Relaxed structures from a DFT study of these cases:
- Zn on In's site with added H near the interface of amorphous HfO2 on amorphous In2O3
- Zn on In's site near the interface of amorphous HfO2 on amorphous In2O3

They can include metastable forms and reference structures, such as a clean host or a free molecule. Learned potentials proposed many of the starting structures, and made any amorphous part.

A periodic cell (Hf40In51O158Zn, charge +1), relaxed in r2SCAN:
250
Lattice="11 0 0 0 11 0 0 0 26.2338" pbc="T T T"
O 10.891 9.482 0.042
O 9.536 7.113 0.232
Hf 7.732 8.138 0.215
O 5.892 9.444 0.211
Hf 5.542 5.465 0.299
O 0.034 4.563 0.431
In 9.881 0.246 0.642
O 1.097 0.833 0.588
In 1.83 5.706 0.586
O 3.902 6.478 0.573
O 7.77 0.847 0.771
O 2.76 3.685 1.029
O 2.827 9.659 1.139
In 5.762 0.305 1.404
In 0.806 2.916 1.448
In 4.404 8.315 1.497
O 3.821 1.275 1.643
O 6.527 7.2 1.703
O 8.648 9.251 1.734
O 9.931 1.985 1.925
In 10.709 8.323 1.933
In 7.94 2.817 2.049
O 5.639 4.511 2.05
O 1.465 7.219 2.089
In 2.138 0.151 2.464
O 6.153 1.91 2.73
In 4.248 3.036 2.789
O 8.387 4.744 2.785
O 1.065 4.735 2.975
O 5.521 9.918 3.058
O 0.213 10.186 3.089
O 1.39 1.959 3.319
In 6.655 5.798 3.347
O 4.227 7.432 3.422
In 7.404 9.033 3.367
In 10.175 5.268 3.649
In 2.36 6.432 3.791
O 10.02 7.398 3.752
In 10.308 1.462 3.943
O 8.284 2.076 4.19
O 3.583 4.492 4.279
O 2.668 10.639 4.536
O 7.173 7.392 4.608
In 6.396 0.975 4.695
In 1.66 3.583 4.719
O 4.411 2.007 4.758
In 4.176 9.076 4.759
O 10.504 3.426 4.889
O 7.876 10.383 4.884
In 0.821 9.672 5.079
O 6.516 4.804 5.283
O 2.23 8.083 5.255
O 1.387 5.591 5.636
O 10.65 0.51 5.728
O 9.235 5.481 5.711
In 9.127 7.527 5.672
In 8.385 3.485 5.762
In 4.872 3.682 5.978
O 5.122 10.619 6.017
In 3.288 0.842 6.253
O 6.755 2.268 6.422
O 1.891 2.564 6.52
In 6.29 6.495 6.543
O 4.687 7.902 6.512
O 10.388 8.969 6.49
In 8.921 10.546 6.679
In 10.855 4.976 7.034
In 2.744 6.772 6.96
O 7.645 8.05 7.162
O 4.508 5.374 7.371
In 0.317 1.628 7.533
O 4.254 2.367 7.584
O 9.673 3.247 7.6
O 1.858 10.937 7.638
In 5.654 9.35 7.79
O 7.393 10.7 8.15
In 6.033 1.349 8.205
O 1.703 5.031 8.197
O 10.207 6.538 8.26
O 10.091 0.188 8.385
O 1.724 7.809 8.409
O 7.337 5.492 8.49
In 0.452 9.414 8.558
In 2.899 3.473 8.69
O 4.611 10.874 8.788
In 8.42 7.321 9.004
O 5.758 7.876 9.273
O 1.44 2.108 9.405
In 5.464 5.743 9.434
O 6.712 2.773 9.463
In 8.56 3.84 9.493
In 2.818 0.354 9.71
In 0.888 6.231 9.678
O 9.635 8.986 9.713
In 8.698 0.015 10.001
O 4.233 4.21 10.128
O 10.404 4.593 10.255
O 1.463 9.984 10.449
O 9.347 1.965 10.68
O 6.695 0.27 10.828
O 2.833 6.88 10.802
In 0.294 2.846 11.082
O 7.869 7.418 11.061
O 3.678 1.583 11.215
In 5.481 2.728 11.162
Zn 5.845 8.142 11.162
O 0.286 7.086 11.449
O 7.495 4.207 11.467
O 5.536 6.184 11.541
O 1.772 4.287 11.796
In 9.617 8.298 11.813
In 1.923 8.465 11.784
In 3.614 5.369 11.969
O 6.737 1.107 12.081
O 8.89 10.292 12.064
In 8.387 2.66 12.505
In 7.459 5.981 12.58
O 0.83 1.482 12.789
In 0.088 5.474 12.821
O 5.77 8.788 12.94
In 2.834 2.36 13.025
O 4.598 3.599 12.981
O 10.22 3.639 12.992
O 0.194 9.011 13.247
In 7.144 10.256 13.293
O 9.357 6.794 13.372
O 3.1 8.946 13.411
In 10.36 10.886 13.457
O 9.191 1.493 14.062
O 3.9 6.006 14.058
O 7.105 3.219 14.189
O 1.62 3.774 14.348
O 3.598 1.005 14.512
O 6.602 5.891 14.467
Hf 4.508 8.022 14.592
O 8.819 9.352 14.628
Hf 0.092 2.574 14.657
O 0.731 6.332 14.661
In 2.218 10.379 14.662
Hf 5.411 4.198 14.821
O 6.845 0.309 15.089
Hf 10.415 7.936 15.105
O 0.492 0.486 15.208
Hf 2.402 5.444 15.477
O 6.244 8.372 15.526
Hf 7.927 2.111 15.711
O 9.606 3.529 15.702
O 1.18 8.803 15.664
O 3.623 3.815 15.898
O 3.849 9.696 15.945
Hf 4.867 0.582 16.146
O 9.149 6.421 16.195
O 3.371 7.149 16.223
O 5.884 2.524 16.316
Hf 7.121 6.774 16.372
Hf 8.061 9.945 16.478
O 9.135 0.694 16.62
O 0.855 2.442 16.655
O 5.727 5.277 16.669
O 9.929 9.038 16.905
Hf 9.345 4.685 17.318
Hf 2.318 8.516 17.3
Hf 0.098 0.756 17.435
O 1.791 5.023 17.353
O 6.235 10.698 17.427
O 3.588 1.084 17.573
Hf 2.572 3.08 17.646
O 8.021 3.15 17.565
O 7.529 8.308 17.656
Hf 6.233 3.939 18.034
O 1.402 10.306 17.951
O 0.775 7.421 18.078
O 7.629 5.582 18.241
O 4.396 3.361 18.555
O 10.622 4.446 18.77
O 8.527 10.225 18.813
Hf 10.126 8.575 18.916
O 10.06 1.544 19.036
O 1.496 1.627 18.967
O 3.211 8.993 19.138
Hf 6.566 9.641 19.092
Hf 1.249 5.791 19.34
Hf 2.916 0.102 19.393
O 5.819 7.834 19.45
O 2.127 3.853 19.617
O 3.19 6.194 19.603
O 9.042 7.221 19.851
O 4.961 10.709 19.889
Hf 0.232 2.909 20.135
O 6.113 4.453 20.082
Hf 7.137 6.389 20.214
O 10.548 9.943 20.312
Hf 8.938 0.546 20.421
Hf 4.085 3.643 20.526
Hf 4.03 7.634 20.525
O 7.207 1.771 20.579
O 0.47 7.466 20.56
O 3.663 1.672 20.78
O 7.189 10.216 21.038
O 0.302 4.916 21.165
O 1.972 10.704 21.225
O 9.586 2.461 21.333
O 8.44 5.112 21.261
Hf 5.623 0.749 21.521
O 5.475 6.606 21.541
Hf 7.46 3.458 21.823
Hf 9.894 6.518 21.833
Hf 0.873 9.084 21.774
O 1.097 2.459 21.991
O 3.189 4.684 21.987
O 7.812 7.554 21.979
O 2.774 8.026 22.049
O 5.374 2.829 22.134
O 9.306 0.11 22.376
O 10.015 8.506 22.636
O 4.269 10.912 22.738
Hf 2.489 1.053 22.84
Hf 8.039 9.537 22.88
Hf 1.311 4.436 23.022
O 6.483 4.743 23.204
O 0.65 6.462 23.181
Hf 10.237 1.77 23.282
Hf 6.519 6.761 23.393
O 6.791 0.275 23.523
O 8.203 2.706 23.487
Hf 4.451 4.365 23.607
O 6.169 8.791 23.621
O 0.822 0.576 23.805
O 3.01 2.795 23.837
O 1.168 9.024 23.84
O 9.206 6.259 23.881
O 10.74 3.652 24.002
O 4.594 6.392 24.02
Hf 2.648 7.288 24.022
O 2.498 5.213 24.504
Hf 5.058 10.28 24.542
Hf 10.48 7.857 24.684
O 8.599 8.999 24.799
O 3.157 0.407 24.892
O 3.545 8.892 24.908
O 9.39 1.097 25.028
Hf 7.465 1.742 25.11
In 9.423 4.769 25.383
O 4.985 3.858 25.5
O 6.901 6.531 25.453
O 5.515 1.104 25.611
O 1.296 7.359 25.602
Hf 1.822 10.049 25.594
In 3.565 2.221 25.914
O 7.879 3.543 26.166

A periodic cell (Hf40In51O158Zn, charge +1), relaxed in r2SCAN:
250
Lattice="11 0 0 0 11 0 0 0 26.2338" pbc="T T T"
O 10.895 9.519 0.032
O 9.536 7.164 0.227
Hf 7.721 8.217 0.191
O 5.895 9.505 0.229
Hf 5.623 5.498 0.345
O 0.047 4.611 0.405
In 1.866 5.737 0.522
In 9.864 0.285 0.594
O 1.096 0.824 0.595
O 3.954 6.497 0.58
O 7.761 0.928 0.729
O 2.751 3.704 1.008
O 2.852 9.623 1.182
In 5.775 0.354 1.391
In 0.794 2.942 1.432
In 4.458 8.32 1.522
O 3.807 1.267 1.597
O 6.557 7.257 1.722
O 8.682 9.345 1.679
O 9.933 2.017 1.894
In 10.694 8.319 1.921
In 7.943 2.862 2.056
O 5.615 4.599 2.116
O 1.461 7.186 2.114
In 2.161 0.132 2.481
O 6.129 1.992 2.687
In 4.224 3.045 2.708
O 1.004 4.724 2.942
O 8.257 4.699 3.067
O 0.228 10.15 3.078
O 5.631 10.056 3.145
O 1.391 1.931 3.297
In 7.49 9.04 3.327
In 6.49 5.892 3.513
O 4.284 7.411 3.462
In 10.145 5.319 3.67
In 2.381 6.381 3.805
O 9.948 7.44 3.766
In 10.311 1.401 3.903
O 8.272 1.929 4.119
O 3.53 4.436 4.194
O 2.695 10.463 4.488
In 6.347 0.842 4.597
O 4.347 1.888 4.649
O 7.107 7.522 4.62
In 1.605 3.551 4.683
O 10.452 3.39 4.804
In 4.254 8.941 4.927
O 7.886 10.326 4.924
In 0.8 9.521 5.039
O 2.252 7.976 5.333
O 6.421 4.882 5.447
In 8.277 3.49 5.547
O 1.302 5.531 5.576
O 10.725 0.416 5.67
O 9.202 5.429 5.722
In 8.908 7.46 5.741
In 4.823 3.55 5.845
In 3.221 0.748 6.117
O 5.106 10.524 6.16
O 6.67 2.246 6.274
O 1.859 2.486 6.455
O 10.336 8.842 6.467
In 8.995 10.551 6.624
O 4.63 7.745 6.703
In 10.779 4.814 6.989
In 2.649 6.616 7.031
O 4.164 4.998 7.248
In 6.006 6.143 7.207
O 9.639 2.986 7.401
O 7.527 7.736 7.378
In 0.328 1.497 7.512
O 4.186 2.125 7.519
O 1.858 10.785 7.525
In 5.975 1.225 8.01
In 5.808 9.111 8.009
O 1.556 4.918 8.139
O 7.437 10.706 8.062
O 10.244 6.474 8.183
O 10.14 10.989 8.378
In 2.928 3.472 8.497
In 0.352 9.094 8.525
O 7.328 5.068 8.615
O 1.795 7.602 8.648
O 4.659 10.689 9.015
In 8.469 6.908 9.102
O 5.433 7.253 9.121
In 8.642 3.285 9.298
O 1.44 2.084 9.363
In 2.591 0.26 9.486
O 6.741 2.374 9.517
In 0.722 5.98 9.724
O 9.579 8.72 9.71
O 10.308 4.325 9.909
In 8.678 10.652 9.955
In 6.001 4.349 10.145
O 6.753 9.288 10.097
O 4.008 3.961 10.175
O 1.269 9.907 10.326
O 9.288 1.635 10.691
Zn 6.121 7.625 10.889
In 0.241 2.923 11.104
In 5.266 10.571 11.066
O 8.039 6.875 11.177
O 3.52 0.648 11.319
O 7.69 3.978 11.354
O 1.582 4.723 11.386
O 0.37 7.161 11.4
O 5.556 5.953 11.503
In 9.578 8.197 11.837
In 3.582 5.216 11.882
In 1.778 8.743 11.922
O 8.747 10.125 12.107
In 7.842 2.115 12.269
O 3.083 7.197 12.326
O 6.458 0.591 12.369
O 5.511 8.831 12.361
O 1.054 1.877 12.744
In 3.194 1.999 12.816
O 10.127 4.018 12.896
In 8.23 5.323 12.854
O 4.462 3.575 12.963
In 0.423 5.684 12.988
O 0.112 9.095 13.283
O 9.563 6.872 13.505
O 3.077 9.473 13.453
In 7.009 9.901 13.569
In 10.136 10.869 13.617
O 9.243 1.69 13.884
O 7.07 3.153 14.005
Hf 4.248 7.882 13.973
O 1.528 4.215 14.235
O 4.129 5.823 14.153
O 6.926 5.672 14.431
Hf 0.121 2.825 14.499
O 3.771 1.138 14.613
Hf 5.384 4.211 14.718
O 6.086 8.275 14.806
O 8.802 9.451 14.758
O 0.826 6.581 14.883
In 2.27 10.664 14.894
O 0.48 0.722 15.098
O 6.932 0.364 15.214
Hf 10.457 8.039 15.214
Hf 2.516 5.566 15.52
Hf 7.97 2.295 15.616
O 9.605 3.735 15.607
O 1.129 9.1 15.732
O 3.584 3.838 15.895
O 3.319 7.473 15.874
Hf 7.012 6.947 16.104
O 9.087 6.627 16.189
Hf 4.951 0.761 16.289
O 5.94 2.736 16.267
O 3.779 10.067 16.367
O 0.925 2.662 16.533
O 9.25 0.951 16.577
O 5.651 5.493 16.565
Hf 8.168 10.221 16.636
O 9.897 9.118 17.007
Hf 2.405 8.714 17.242
Hf 9.328 4.891 17.259
O 7.102 8.606 17.287
Hf 0.162 1.015 17.406
O 1.955 5.247 17.411
O 8.027 3.36 17.482
O 6.372 0.119 17.613
O 3.66 1.364 17.702
Hf 2.609 3.24 17.654
Hf 6.235 4.182 17.948
O 1.38 10.485 17.975
O 0.84 7.576 18.085
O 7.593 5.791 18.174
O 4.407 3.676 18.538
O 10.653 4.62 18.693
O 8.539 10.27 18.821
O 1.476 1.817 18.929
O 10.054 1.684 19.017
Hf 10.271 8.729 18.98
O 3.19 9.116 19.148
Hf 6.527 9.792 19.093
Hf 1.295 5.953 19.33
Hf 2.914 0.249 19.371
O 5.853 7.964 19.438
O 2.132 4.003 19.646
O 3.232 6.327 19.674
O 9.05 7.405 19.786
O 4.931 10.784 19.934
Hf 0.218 3.089 20.11
O 6.179 4.583 20.065
Hf 7.165 6.521 20.175
Hf 8.943 0.669 20.411
O 10.569 10.13 20.381
Hf 4.107 3.82 20.514
Hf 4.06 7.805 20.535
O 7.214 1.89 20.589
O 0.491 7.645 20.581
O 3.699 1.831 20.736
O 7.192 10.338 21.025
O 0.293 5.075 21.145
O 8.469 5.262 21.245
O 2.008 10.853 21.208
O 9.58 2.605 21.315
Hf 5.622 0.894 21.515
O 5.508 6.736 21.52
Hf 7.475 3.6 21.793
Hf 9.904 6.673 21.828
Hf 0.902 9.256 21.819
O 1.103 2.618 21.961
O 3.2 4.806 22.012
O 7.844 7.688 21.974
O 5.385 2.971 22.128
O 2.798 8.181 22.062
O 9.262 0.263 22.372
O 4.275 0.06 22.745
O 10.037 8.653 22.661
Hf 2.475 1.182 22.82
Hf 8.046 9.663 22.876
Hf 1.313 4.564 22.998
O 6.498 4.864 23.198
O 0.67 6.588 23.18
Hf 10.225 1.908 23.255
Hf 6.522 6.876 23.365
O 6.795 0.393 23.528
O 8.193 2.844 23.485
Hf 4.47 4.466 23.614
O 6.175 8.908 23.611
O 0.782 0.675 23.689
O 3.03 2.888 23.839
O 9.23 6.374 23.869
O 1.197 9.127 23.871
O 10.744 3.78 23.982
O 4.589 6.5 23.967
Hf 2.669 7.386 24.009
O 2.496 5.308 24.518
Hf 5.048 10.379 24.521
Hf 10.498 7.96 24.686
O 8.602 9.098 24.803
O 3.108 0.461 24.885
O 3.583 8.961 24.919
O 9.393 1.235 25.017
Hf 7.456 1.853 25.092
In 9.425 4.874 25.372
O 6.897 6.623 25.437
O 5.005 3.937 25.508
O 5.503 1.182 25.597
O 1.331 7.459 25.621
Hf 1.856 10.063 25.659
In 3.571 2.271 25.883
O 7.854 3.68 26.199

A periodic cell (Hf40In51O158Zn, charge -1), relaxed in r2SCAN:
250
Lattice="11 0 0 0 11 0 0 0 26.2338" pbc="T T T"
O 10.891 9.525 0.021
O 9.529 7.157 0.203
Hf 7.701 8.223 0.175
O 5.921 9.524 0.157
Hf 5.561 5.566 0.334
O 0.037 4.622 0.401
In 9.857 0.289 0.602
O 1.079 0.846 0.58
In 1.833 5.771 0.601
O 3.909 6.569 0.593
O 7.754 0.922 0.724
O 2.74 3.729 0.998
O 2.86 9.671 1.147
In 5.756 0.37 1.361
In 0.783 2.96 1.439
O 3.795 1.301 1.58
In 4.453 8.375 1.603
O 8.683 9.337 1.645
O 6.508 7.265 1.672
O 9.91 2.03 1.889
In 10.704 8.338 1.928
In 7.922 2.907 2.055
O 5.593 4.619 2.084
O 1.493 7.265 2.137
In 2.146 0.153 2.468
O 6.119 1.989 2.669
In 4.203 3.084 2.7
O 1.014 4.751 2.916
O 8.245 4.792 2.951
O 5.543 9.954 2.979
O 0.22 10.167 3.07
O 1.377 1.95 3.288
In 7.456 9.098 3.281
In 6.458 5.929 3.492
O 4.298 7.396 3.515
In 10.135 5.301 3.637
O 9.975 7.421 3.737
In 2.361 6.418 3.832
In 10.274 1.441 3.902
O 8.244 2.053 4.123
O 3.512 4.494 4.187
O 2.697 10.488 4.454
In 6.345 0.941 4.614
O 4.326 1.99 4.615
O 7.129 7.566 4.553
In 1.593 3.584 4.68
O 10.449 3.413 4.768
O 7.925 10.446 4.771
In 4.271 8.955 4.978
In 0.834 9.573 5.053
O 6.421 4.947 5.425
O 2.268 8.009 5.358
O 10.707 0.439 5.646
In 8.278 3.531 5.627
O 1.29 5.557 5.596
O 9.225 5.437 5.712
In 8.937 7.464 5.665
In 4.814 3.625 5.846
O 5.114 10.66 5.989
In 3.227 0.8 6.071
O 6.642 2.331 6.285
O 1.84 2.503 6.444
O 10.361 8.843 6.426
In 8.99 10.525 6.553
O 4.671 7.851 6.773
In 10.779 4.855 7.034
In 2.661 6.653 7.047
O 4.172 5.069 7.248
In 6.026 6.202 7.21
O 7.618 7.781 7.269
O 9.661 2.988 7.383
In 0.331 1.478 7.511
O 4.188 2.166 7.489
O 1.863 10.792 7.455
O 7.419 10.734 7.864
In 5.963 1.227 7.992
In 5.946 9.089 8.141
O 1.578 4.936 8.153
O 10.203 6.475 8.262
O 10.13 10.959 8.346
In 2.924 3.464 8.509
O 7.382 4.962 8.543
In 0.286 9.039 8.535
O 1.784 7.603 8.665
O 4.65 10.671 8.954
In 8.343 6.928 9.107
O 5.937 7.192 9.168
In 8.663 3.258 9.298
In 2.602 0.188 9.439
O 1.471 2.038 9.36
O 6.758 2.311 9.54
O 9.55 8.71 9.73
In 0.713 5.96 9.754
O 10.382 4.247 9.867
In 8.657 10.666 9.931
O 4.046 3.951 10.149
In 6.052 4.364 10.141
O 6.867 9.557 10.127
O 1.257 9.879 10.314
O 9.33 1.602 10.694
In 5.327 10.598 11.049
In 0.267 2.88 11.115
Zn 6.139 7.504 11.1
O 8.094 6.839 11.217
O 3.518 0.565 11.299
O 7.786 3.933 11.312
O 1.604 4.704 11.42
O 0.383 7.143 11.433
O 5.652 5.71 11.713
In 9.579 8.193 11.847
In 3.629 5.165 11.894
In 1.796 8.714 11.91
O 3.198 7.213 12.218
O 8.758 10.13 12.156
In 7.86 2.093 12.257
O 6.416 0.642 12.448
O 5.511 8.868 12.408
O 1.057 1.82 12.768
In 3.203 1.891 12.81
In 8.142 5.333 12.82
O 10.14 3.96 12.9
O 4.389 3.495 13.043
In 0.39 5.646 13.001
O 0.119 9.075 13.3
O 9.553 6.846 13.531
O 3.029 9.426 13.493
In 7.011 9.912 13.564
In 10.144 10.854 13.62
O 9.232 1.668 13.907
Hf 4.264 7.88 13.925
O 7.072 3.164 13.995
O 4.101 5.816 14.163
O 1.499 4.205 14.279
Hf 0.112 2.806 14.5
O 6.94 5.653 14.488
O 3.75 1.08 14.641
Hf 5.364 4.2 14.703
O 6.078 8.257 14.837
O 8.792 9.435 14.783
O 0.84 6.587 14.869
In 2.248 10.625 14.928
O 0.464 0.695 15.132
O 6.923 0.357 15.237
Hf 10.444 8.019 15.211
Hf 2.511 5.565 15.527
Hf 7.955 2.289 15.603
O 9.604 3.721 15.62
O 1.118 9.07 15.768
O 3.573 3.83 15.917
O 3.322 7.461 15.895
Hf 6.992 6.939 16.117
O 9.089 6.624 16.219
Hf 4.941 0.745 16.3
O 5.921 2.729 16.257
O 3.771 10.054 16.422
O 9.233 0.949 16.596
O 0.915 2.642 16.554
O 5.619 5.497 16.587
Hf 8.162 10.215 16.641
O 9.894 9.121 17.02
Hf 9.318 4.878 17.259
O 7.102 8.603 17.316
Hf 2.409 8.683 17.252
Hf 0.15 0.993 17.41
O 1.939 5.236 17.423
O 8.006 3.354 17.476
O 6.364 0.116 17.631
O 3.651 1.357 17.715
Hf 2.597 3.229 17.654
Hf 6.214 4.175 17.94
O 1.369 10.467 17.997
O 0.829 7.557 18.1
O 7.579 5.778 18.183
O 4.398 3.657 18.549
O 10.639 4.605 18.702
O 8.533 10.263 18.833
O 1.465 1.798 18.945
O 10.043 1.677 19.022
Hf 10.269 8.72 18.979
Hf 6.521 9.779 19.094
O 3.171 9.094 19.178
Hf 1.285 5.937 19.335
Hf 2.902 0.232 19.371
O 5.839 7.952 19.453
O 2.123 3.989 19.653
O 3.226 6.311 19.677
O 9.05 7.388 19.783
O 4.921 10.772 19.937
Hf 0.212 3.075 20.112
O 6.17 4.571 20.066
Hf 7.158 6.507 20.17
Hf 8.937 0.659 20.41
O 10.565 10.118 20.385
Hf 4.1 3.805 20.519
Hf 4.05 7.785 20.549
O 7.208 1.879 20.586
O 0.489 7.631 20.59
O 3.685 1.819 20.746
O 7.184 10.331 21.024
O 0.287 5.065 21.151
O 8.461 5.251 21.242
O 2 10.841 21.216
O 9.575 2.598 21.316
Hf 5.617 0.879 21.516
O 5.502 6.712 21.53
Hf 7.467 3.587 21.789
Hf 9.897 6.663 21.825
Hf 0.899 9.241 21.821
O 1.093 2.607 21.967
O 3.195 4.804 22.01
O 7.839 7.683 21.958
O 5.38 2.957 22.128
O 2.79 8.156 22.077
O 9.261 0.255 22.37
O 4.267 0.049 22.738
O 10.032 8.645 22.654
Hf 2.476 1.176 22.82
Hf 8.039 9.656 22.867
Hf 1.308 4.559 23.009
O 6.495 4.85 23.193
O 0.65 6.576 23.19
Hf 10.222 1.902 23.257
Hf 6.538 6.862 23.362
O 6.789 0.379 23.515
O 8.188 2.824 23.472
Hf 4.465 4.47 23.616
O 6.166 8.895 23.584
O 0.784 0.667 23.697
O 3.02 2.893 23.833
O 9.2 6.37 23.849
O 1.186 9.116 23.871
O 10.732 3.776 23.983
O 4.603 6.495 24.002
Hf 2.663 7.377 24.033
O 2.499 5.306 24.51
Hf 5.052 10.368 24.521
Hf 10.489 7.955 24.685
O 8.595 9.09 24.786
O 3.112 0.478 24.876
O 3.568 8.974 24.898
O 9.392 1.215 25.009
Hf 7.46 1.85 25.094
In 9.414 4.895 25.381
O 6.907 6.606 25.424
O 4.99 3.961 25.511
O 5.498 1.201 25.574
O 1.313 7.444 25.623
Hf 1.847 10.088 25.643
In 3.563 2.292 25.879
O 7.876 3.651 26.175

A periodic cell (Hf40In51O158Zn, net moment 1 μB), relaxed in r2SCAN:
250
Lattice="11 0 0 0 11 0 0 0 26.2338" pbc="T T T"
O 10.896 9.525 0.026
O 9.536 7.166 0.216
Hf 7.714 8.226 0.184
O 5.911 9.516 0.193
Hf 5.59 5.536 0.344
O 0.049 4.624 0.397
In 9.869 0.293 0.599
O 1.092 0.837 0.587
In 1.851 5.766 0.568
O 3.936 6.543 0.596
O 7.762 0.928 0.729
O 2.75 3.721 1.005
O 2.87 9.653 1.164
In 5.77 0.362 1.375
In 0.791 2.962 1.439
O 3.804 1.285 1.587
In 4.468 8.356 1.578
O 6.542 7.268 1.711
O 8.682 9.342 1.667
O 9.927 2.031 1.891
In 10.696 8.326 1.925
In 7.935 2.881 2.059
O 5.61 4.611 2.103
O 1.476 7.236 2.13
In 2.155 0.143 2.474
O 6.124 1.988 2.683
In 4.216 3.064 2.701
O 1.004 4.729 2.931
O 8.248 4.733 3.038
O 5.587 9.996 3.06
O 0.217 10.162 3.068
O 1.384 1.937 3.294
In 7.478 9.052 3.311
In 6.468 5.91 3.515
O 4.293 7.396 3.497
In 10.142 5.317 3.661
In 2.365 6.397 3.814
O 9.953 7.439 3.765
In 10.301 1.423 3.903
O 8.262 1.97 4.118
O 3.525 4.46 4.187
O 2.685 10.468 4.472
In 6.333 0.875 4.602
O 4.327 1.927 4.627
O 7.114 7.54 4.611
In 1.603 3.563 4.676
O 10.45 3.401 4.805
O 7.883 10.371 4.862
In 4.253 8.945 4.954
In 0.798 9.53 5.032
O 2.251 7.991 5.346
O 6.413 4.908 5.445
In 8.27 3.505 5.568
O 1.299 5.539 5.582
O 10.716 0.42 5.658
O 9.203 5.429 5.72
In 8.908 7.455 5.734
In 4.813 3.575 5.84
In 3.21 0.766 6.093
O 5.101 10.589 6.085
O 6.651 2.279 6.269
O 1.841 2.49 6.45
O 10.329 8.845 6.451
In 8.986 10.55 6.59
O 4.649 7.789 6.731
In 10.782 4.808 6.989
In 2.648 6.632 7.039
O 4.153 5.018 7.244
In 5.997 6.154 7.225
O 9.637 2.977 7.397
O 7.544 7.726 7.377
In 0.321 1.484 7.514
O 4.177 2.136 7.502
O 1.852 10.786 7.506
In 5.96 1.214 7.987
O 7.424 10.709 7.976
O 1.557 4.918 8.143
In 5.853 9.087 8.074
O 10.239 6.461 8.186
O 10.124 10.975 8.366
In 2.922 3.466 8.497
In 0.332 9.088 8.526
O 7.341 5.032 8.599
O 1.785 7.605 8.655
O 4.652 10.675 8.992
In 8.458 6.883 9.11
O 5.508 7.199 9.155
In 8.641 3.259 9.3
O 1.443 2.067 9.362
In 2.596 0.237 9.471
O 6.734 2.346 9.509
In 0.715 5.973 9.727
O 9.575 8.704 9.712
O 10.314 4.302 9.902
In 8.637 10.629 9.935
In 6.008 4.339 10.139
O 6.793 9.364 10.111
O 4.011 3.939 10.169
O 1.263 9.903 10.324
O 9.286 1.608 10.686
Zn 6.15 7.604 10.95
In 0.247 2.91 11.102
In 5.287 10.561 11.059
O 8.072 6.845 11.186
O 3.525 0.615 11.31
O 7.705 3.951 11.344
O 1.583 4.716 11.39
O 0.375 7.154 11.407
O 5.582 5.879 11.555
In 9.578 8.193 11.839
In 3.59 5.2 11.878
In 1.781 8.736 11.917
O 8.742 10.119 12.123
In 7.842 2.097 12.265
O 3.114 7.201 12.291
O 6.434 0.603 12.396
O 5.509 8.841 12.395
O 1.062 1.868 12.747
In 3.208 1.964 12.806
In 8.222 5.317 12.837
O 10.13 4.005 12.898
O 4.445 3.556 12.984
In 0.419 5.675 12.99
O 0.112 9.088 13.289
O 9.565 6.864 13.515
O 3.052 9.459 13.467
In 7.005 9.9 13.57
In 10.132 10.861 13.615
O 9.242 1.683 13.888
Hf 4.254 7.888 13.946
O 7.071 3.15 14.004
O 1.521 4.216 14.248
O 4.127 5.824 14.154
O 6.934 5.664 14.436
Hf 0.123 2.82 14.495
O 3.765 1.124 14.622
Hf 5.381 4.208 14.712
O 6.084 8.267 14.826
O 8.798 9.443 14.768
O 0.837 6.586 14.878
In 2.262 10.655 14.902
O 0.473 0.714 15.104
O 6.932 0.361 15.221
Hf 10.456 8.033 15.212
Hf 2.521 5.569 15.52
Hf 7.968 2.291 15.612
O 9.608 3.727 15.612
O 1.126 9.093 15.744
O 3.585 3.839 15.902
O 3.324 7.47 15.882
Hf 7.009 6.944 16.1
O 9.091 6.622 16.196
Hf 4.949 0.757 16.29
O 5.937 2.733 16.266
O 3.775 10.067 16.383
O 0.929 2.655 16.535
O 9.247 0.947 16.583
O 5.65 5.492 16.568
Hf 8.167 10.216 16.637
O 9.897 9.116 17.012
Hf 2.409 8.705 17.241
Hf 9.328 4.886 17.258
O 7.11 8.599 17.3
Hf 0.161 1.009 17.405
O 1.954 5.245 17.413
O 8.025 3.355 17.48
O 6.369 0.113 17.617
O 3.662 1.365 17.706
Hf 2.609 3.239 17.652
Hf 6.233 4.179 17.946
O 1.378 10.482 17.983
O 0.839 7.571 18.09
O 7.594 5.783 18.181
O 4.407 3.675 18.541
O 10.653 4.615 18.695
O 8.539 10.268 18.824
O 1.476 1.814 18.932
O 10.055 1.684 19.017
Hf 10.274 8.727 18.979
Hf 6.528 9.786 19.092
O 3.187 9.11 19.156
Hf 1.295 5.95 19.331
Hf 2.914 0.244 19.369
O 5.85 7.959 19.443
O 2.133 4.001 19.647
O 3.233 6.324 19.675
O 9.054 7.4 19.785
O 4.931 10.779 19.935
Hf 0.221 3.086 20.11
O 6.179 4.58 20.067
Hf 7.166 6.516 20.174
Hf 8.944 0.667 20.409
O 10.57 10.128 20.382
Hf 4.108 3.816 20.516
Hf 4.059 7.8 20.54
O 7.215 1.888 20.586
O 0.493 7.643 20.584
O 3.698 1.828 20.737
O 7.193 10.337 21.022
O 0.295 5.074 21.146
O 8.47 5.259 21.244
O 2.009 10.851 21.208
O 9.582 2.604 21.313
Hf 5.624 0.889 21.516
O 5.508 6.73 21.525
Hf 7.474 3.596 21.791
Hf 9.905 6.671 21.827
Hf 0.904 9.254 21.82
O 1.104 2.617 21.961
O 3.202 4.807 22.01
O 7.845 7.687 21.966
O 5.386 2.966 22.129
O 2.796 8.173 22.066
O 9.264 0.262 22.369
O 4.274 0.058 22.74
O 10.037 8.653 22.657
Hf 2.479 1.182 22.819
Hf 8.045 9.662 22.871
Hf 1.315 4.565 23.004
O 6.499 4.861 23.196
O 0.662 6.585 23.185
Hf 10.226 1.907 23.254
Hf 6.533 6.872 23.366
O 6.795 0.389 23.519
O 8.193 2.836 23.478
Hf 4.47 4.471 23.617
O 6.174 8.905 23.597
O 0.784 0.672 23.684
O 3.027 2.893 23.837
O 9.217 6.377 23.86
O 1.195 9.125 23.869
O 10.74 3.78 23.978
O 4.599 6.5 23.985
Hf 2.669 7.385 24.019
O 2.501 5.312 24.514
Hf 5.053 10.376 24.521
Hf 10.497 7.963 24.686
O 8.601 9.097 24.795
O 3.11 0.471 24.879
O 3.58 8.97 24.904
O 9.396 1.226 25.012
Hf 7.462 1.854 25.094
In 9.424 4.886 25.375
O 6.901 6.62 25.436
O 4.999 3.954 25.513
O 5.504 1.194 25.585
O 1.329 7.461 25.621
Hf 1.858 10.072 25.656
In 3.567 2.283 25.882
O 7.872 3.666 26.189
